Calculations on the Σ9(114)[1-10] symmetric tilt GB in fcc Cu with r²SCAN (remark: this method missed its lab check; a lower structure may exist) yield a grain boundary energy of 0.664 J/m² and an excess volume per area of 0.12 Å.
With r2SCAN+rVV10, we obtain for initially bare Al(110), after adsorbing 2.2 S per nm² (0.90 nm² cell) a number of broken back bonds in the cell of 0.0.
With r2SCAN+rVV10//rev-vdW-DF2, we obtain for atomic C adlayer on Ru(10-11) (lateral cell area: 0.93 nm²) (remark: lies above a mixture of thinner and denser layers in rev-vdW-DF2) a mean formation energy per adsorbate (9.7 per nm², against CH4(g) and H2(g)) of 1.55 eV.
With r2SCAN with HSE06 band edges, we obtain for a P-on-Ti substitution in anatase TiO2 (Δμi = 0 for all elements, relative to the elemental phases) (remark: not checked against measurements) a formation energy with Fermi level in mid gap of 3.68 eV and a most stable charge with Fermi level in mid gap of 1 e.
Calculations on the reaction Cu(acac)2* → Cu(acac)* + acac* on Al-terminated θ-CuAl2(001) precovered with 10.9 O per nm² (1.83 nm² cell, acac: acetylacetonate) with harmonic transition-state theory on RPBE//rev-vdW-DF2 (remark: the surface itself rearranges; the layer rearranges into a lower form than its reference; an adsorbed state may be short-lived; it may split as it lands; the layer has a lower arrangement that the search missed; counts from the reactant's rearranged layer; the top may be too high, as its layer is in a higher form than the reactant's; only an estimate, as no saddle converged; further bonds break past the saddle) yield a log10 of the forward rate constant in s⁻¹ (200 °C) of -0.2, a log10 of the forward rate constant in s⁻¹ (300 °C) of 1.8 and a log10 of the forward rate constant in s⁻¹ (400 °C) of 3.2.
Calculations on MoO2Cl2 adsorbed on a full inhibitor layer of hexanethiol (bound by HexSH + OH* → C6H13S* + H2O; 4.5 per nm²) on a-Al2O3 with an OH site density of 7.2 sites/nm² (supercell area 1.11 nm², p_gas = 10 Pa) with transition-state theory on r2SCAN+rVV10 (remark: not checked against measurements; one patch of a glass that a learned potential made; the slab has a lower form; with estimated vibrations) yield a log10 of the equilibrium fractional coverage by the intact molecule, ignoring reactions (400 °C) of -10.3.
Calculations on amorphous indium gallium zinc oxide (In:Ga:Zn = 2:1:1 in atomic ratio) with interstitial oxygen (at a site where it rests at charge 0 as a peroxide ion, with O bonded to In at 2.19 Å, In at 2.19 Å, and O bonded to Zn at 1.94 Å, Zn at 2.04 Å) with HSE06 (relaxed in HSE06) (remark: a learned potential made the glass; not checked against measurements, and a related check on crystals missed; one site in one model) yield an effective correlation energy U of -0.68 eV.
Calculations on a Re-on-Ga substitution in monoclinic InGaZnO4 (P2/m, No. 10) (Ga and Zn ordered in rows, charge +3, spin 1/2, about Cs symmetry, nucleus: Zn with 4 O at 1.91 to 2.10 Å, 3.34 Å from the atom with the most spin, mean of 2 alike) with r2SCAN on HSE06 geometries (remark: the isotropic part lacks core polarization) yield an isotropic ⁶⁷Zn hyperfine coupling a of 2.40 MHz and an axial ⁶⁷Zn hyperfine coupling b (A∥ = a + 2b) of 0.13 MHz.
Calculations on the polar Pca2₁ phase of Hf0.5Zr0.5O2 with 12.5 cat.% Gd and compensating vacancies on 3.12% of O sites ((111) epitaxial film, 0% biaxial strain, alloy modeled by one Hf14Zr14Gd4O62 SQS) with r²SCAN (remark: not checked against measurements) yield a mean static permittivity (at fixed strain) of 24.9, a static permittivity normal to the film (at fixed strain) of 24.4, a mean optical permittivity of 4.73, a static permittivity along the long axis a (at fixed strain) of 21.1, a static permittivity along b (at fixed strain) of 25.4 and a static permittivity along the polar axis c (at fixed strain) of 28.3.
With r2SCAN+rVV10, we obtain for one CH4 molecule in hydrogenated amorphous silicon carbide (SiC:H) with 42% H (modelled as Si40C44H60) (at one cell's bottleneck, in a ring of 9 Si and 9 C atoms, centred 1.53 Å from the nearest atom of the undisturbed glass, closest contact H to H 1.67 Å, at the transition state) (remark: the glass is a bond-switching model) a harmonic wavenumber of the guest with the glass held still (highest mode) of 3260 cm-1, a harmonic wavenumber of the guest with the glass held still (2nd highest mode) of 3240 cm-1, a harmonic wavenumber of the guest with the glass held still (3rd highest mode) of 3150 cm-1, a harmonic wavenumber of the guest with the glass held still (4th highest mode) of 3040 cm-1, a harmonic wavenumber of the guest with the glass held still (5th highest mode) of 1560 cm-1 and a harmonic wavenumber of the guest with the glass held still (6th highest mode) of 1530 cm-1.
Calculations on an ordered monolayer of the thiol C12H26S (R-SH → RS* + H*, R = dodecyl, H* on a surface anion) on bare m-HfO2(001) surface (surface density 2.53 molecules per nm², 2 in each cell) with rev-vdW-DF2 (remark: not checked against measurements; includes a rearrangement of the surface) yield a reaction energy per molecule (from the uncoated surface and the gas, negative if favourable) of -2.47 eV and a reaction energy per area (from the uncoated surface and the gas, negative if favourable) of -6.2 eV/nm².
Calculations on Hf0.5Zr0.5O2, tetragonal, S.G. P42/nmc, 9.38% of cation sites occupied by Ce (zero pressure, one Zr15Hf14Ce3O64 SQS) with PBEsol (remark: not checked against measurements) yield a mean optical permittivity of 5.66.
Calculations on an O atom (bonded to 3 Ga at 1.86 Å) in amorphous oxide with a metal composition of In:Ga:Zn = 1:3:2 (quenched structure 1, no defects) with r2SCAN with semicore states (remark: such values missed their lab check; a learned potential made the glass) yield a quadrupole coupling C_Q of ¹⁷O of 5.89 MHz.
Calculations on the reaction Hf(NMe2)4 → C8H23HfN4* + H* (by C-H scission; Hf(NMe2)4 = tetrakis(dimethylamido)hafnium) at a full inhibitor layer of ethanol (bound by EtOH → C2H5O* + ½ H2; 6.7 per nm²), less one molecule per cell, on bare tungsten(110) (slab cell with a surface area of 1.48 nm²) with optB88-vdW//r2SCAN+rVV10 (remark: not checked against measurements; the reference layer relaxed to a lower form) yield a transition-state energy (relative to the separated reactants) of 0.61 eV, a shift of the transition-state energy by the inhibitor (inhibited less uninhibited surface, each at its best site) of 3.53 eV and a reaction energy (from the separated reactants to the adsorbed products) of 0.58 eV.
With transition-state theory on r2SCAN+rVV10, we obtain for the reaction O-SiHMe(OEt)* + H2O → O-SiHMe(OH)* + EtOH (co-reactant's ligand exchange; following O-H* + SiHMe(OEt)2 → O-SiHMe(OEt)* + EtOH; the grafted Si is bonded to one O of the surface) on amorphous SiO2 surface bearing 4.1 OH groups per nm² (lateral cell area of 1.45 nm²) (remark: this method missed its lab check on barriers; one patch of a glass that a learned potential made) a log10 of the rate constant of crossing the barrier in s⁻¹ (from the adsorbed state, 300 °C) of 3.8 and a log10 of the rate constant of crossing the barrier in s⁻¹ (from the adsorbed state, 400 °C) of 4.9.
With r2SCAN+rVV10, we obtain for t-phase HfO2 (P42/nmc) with 6.25% Gd (cation-site basis) and 1.56% compensating O vacancies (O-site basis) (0% biaxial strain relative to the polar phase's (111) plane, lowest-energy orientation for this phase, one Hf30Gd2O63 SQS cell) (remark: not checked against measurements; the tetragonal cell is distorted, and is tetragonal only on average) a mean optical permittivity of 4.70.
With r2SCAN+rVV10, we obtain for B-substituted AlN in the rocksalt structure (B cation-site fraction 12.5%) (zero pressure, one Al42B6N48 SQS) (remark: this method missed its lab check) an energy relative to the wurtzite phase of 403.7 meV per formula unit.
Calculations on CH3CH2CH* → CH3CH2C* + H* on Co(0001) with r2SCAN+rVV10//rev-vdW-DF2 (remark: the same calculation in rev-vdW-DF2 missed its lab check) yield an activation barrier from the adsorbed reactant of 0.21 eV.
With ωB97M-V//r2SCAN+rVV10, we obtain for the reaction N-WCl4* + NH3 → N-WCl3(NH2)* + HCl (co-reactant's ligand exchange; following N-H* + WCl5 → N-WCl4* + HCl; the grafted W is bonded to one N of the surface; one surface proton has also moved) on β-Si3N4(0001) with 6.0 NH2 and 6.0 NH per nm² (1.50 nm² cell) (remark: r2SCAN+rVV10 missed its lab check on barriers) an activation barrier (from the adsorbed state) of 1.28 eV, a transition-state energy (relative to the separated reactants) of 0.27 eV, a reverse barrier (from an intermediate) of 0.62 eV and an overall barrier (largest rise from any state to a later one, desorption included) of 1.74 eV.
With RPBE//rev-vdW-DF2, we obtain for the reaction Al(MeCp)I* → AlI* + (MeCp)* on Al/Sc-terminated Al3Sc(111) (remark: an adsorbate has partly split) an activation barrier from the adsorbed reactant of 0.35 eV.
Calculations on gaseous SiCpH3 (name: (cyclopentadienyl)silane) with B2GP-PLYP-D3(BJ)//ωB97X-D3(BJ) (remark: not checked against measurements) yield a vertical ionization energy of 8.51 eV and an adiabatic ionization energy of 8.17 eV.
With RPBE on rescaled rev-vdW-DF2 geometries, we obtain for inward transport of hydrogen atoms at the (111)-oriented palladium surface (hydrogen coverage 1.7 nm⁻², from the most favorable site on the surface to the most favorable one at most 2.15 Å beneath it) an overall barrier (without zero-point energy) of 0.34 eV.
Calculations on H2* → 2 H* on O-precovered Rh(111) (11.9 O/nm²) (lateral cell area: 1.01 nm²) with harmonic transition-state theory on optB88-vdW//rev-vdW-DF2 (remark: the same calculation in rev-vdW-DF2 missed its lab check on clean surfaces' barriers) yield a log10 of the forward rate constant in s⁻¹ (200 °C) of 10.8, a log10 of the forward rate constant in s⁻¹ (300 °C) of 11.1, a log10 of the forward rate constant in s⁻¹ (400 °C) of 11.4, a log10 of the backward rate constant in s⁻¹ (300 °C, per site at unit coverages) of 11.1 and a log10 of the reaction probability per collision from the gas (300 °C, if the layer doesn't block it) of -3.2.
With PBEsol, we obtain for Au on Pd(100) in pseudomorphic registry (remark: the same calculation in r2SCAN+rVV10 missed its lab check on wetting) an energy per atom to add monolayer 3 from the unstrained bulk metal of 0.03 eV.